Simulation summary

compound	space group	system	method	remark	result	measured
As1 O6 Pb2 V1	#25	same cell size and shape as Pb2AsTaO6	LAK	-	net magnetic moment μ 0.03 μB per atom	-
Mo1 W1	#65	-	GGA-PBEsol	-	density of states within about 0.2 eV of the Fermi energy 0.547 states/eV per atom; mean magnitude of the group velocity on the Fermi surface 7.765 10⁵ m/s; G_VRH 141.3 GPa; Hill-averaged Young's modulus 367.0 GPa; total energy with respect to the CsCl structure type 5.44 meV per atom; Poisson's ratio from the Hill-averaged bulk and shear moduli 0.299	-
SnGe3Se4	Pm	-	DFT-LDA	-	calculated electronic band gap 0.53 eV	-
Lu4 O12 Ti3	#148	at 16 GPa	rev-vdW-DF2	-	harmonic average of the effective mass of holes over crystal directions 0.914 m_e	-
TiCoNiSi6	I4mm	+4.5% uniaxial strain along [100], other dimensions held	GGA-PBE	-	mean nearest-neighbour (NN) spacing 2.382 Å; shortest center-to-vertex distance in the Co coordination polyhedron 2.291 Å; longest Co–X distance (X = first-shell neighbor) 2.390 Å	-
carborundum	#160	-	MACE-MPA-0 (machine-learned potential)	-	ΔHf 0.39 eV/atom	SiC (cubic, beta, F-43m): formation enthalpy -65.3 kJ/mol (298.15 K)
Nb1 O8 V2 W1	#65	-	PET-OMat-S (machine-learned potential)	doubtful: it relaxed to a cell whose proportions differ from the given one's by over 8%; without LO-TO splitting	highest Γ-point phonon frequency 787 cm⁻¹	-
H1 Li1 Nb1 O6 Sb1	#146	-	r²SCAN	-	mean atomic volume 9.6 Å3/atom	-
Mo1 N2 Ta1	#194	under biaxial strain of +1.5% in the (10-10) plane	MACE-MPA-0 (machine-learned potential)	-	strain energy Es 9.762 meV per atom; direction-averaged in-plane stress σip (positive for tension) 9.633 GPa	-
Al1 As2 Sc1	#156	-	GGA-PBE	-	calculated electronic band gap 1.52 eV	-
HfZr3O8	P-42m	+2% biaxial strain in the (001) plane	PET-OMat-S (machine-learned potential)	-	strain energy Es 14.87 meV per atom; direction-averaged in-plane stress σip (positive for tension) 10.00 GPa	-
ScCuZn	Cmcm	-	AM05	-	density of states within about 0.2 eV of the Fermi energy 0.561 states/eV per atom	-
P1 Sb1 Sc1 Ta1	#187	uniaxial [0001] strain of +2.4%	GGA-PBEsol	-	cell parameter a 3.689 Å; cell length c 26.69 Å; density 7.997 g/cm³; mean nearest-neighbour (NN) spacing 2.610 Å; shortest center-to-vertex distance in the Sc coordination polyhedron 2.581 Å; longest Sc–X distance (X = first-shell neighbor) 2.583 Å	-
lithium metaniobate	#33	under biaxial strain of +1.2% in the (001) plane	MACE-MPA-0+D3(BJ) (machine-learned potential)	-	strain energy Es 1.936 meV per atom; direction-averaged in-plane stress σip (positive for tension) 2.401 GPa	-
Al2 Ga1 N4 Sc1	#99	uniaxial [100] strain of -1%	GGA-PBE	doubtful	static relative permittivity 47.1	-
Au3Cu3In2	Amm2	-	PET-OMAD-S (machine-learned potential)	-	min. optical phonon freq. at Γ (imag. as negative) 43.71 cm⁻¹	-